Crystal & Method & Remark & Spin moment of holmium [Bohr magnetons] & lab value \\
\hline
hcp Ho & HSEsol & 4f moments left out & 0.36 & ordered moment 9.5 μB (hexagonal, for Ho, neutron diffraction) \\